Simulation summary

* bare Ta(110) slab, surface Ta atom (bonded to 10 Ta, and to N of the adsorbate; level with the adsorbate-free surface's top heavy atom; one of 2 alike) beside the adsorbed product of the step NH3 → NH2* + H* (NH3 dissociates at a bond to H), areal coverage of 0.81 per square nanometer: PBEsol ΔSCF on r2SCAN+rVV10 geometries (remark: the product may have lower forms) core-level Ta 4f7/2 binding energy (from the Fermi level, calibrated to one measured line) 22.05 eV, core-level Ta 4f7/2 binding-energy shift (relative to the substrate's own line) 0.48 eV
* N adatom defect on a suspended 1T-ZrSe₂ monolayer: rev-vdW-DF2 (remark: the same atoms are lower as another defect; such values missed their lab check) transition level above valence band (+1/0) 0.10 eV, transition level below conduction band (+1/0) 0.35 eV, transition level relative to the vacuum level (+1/0) -5.66 eV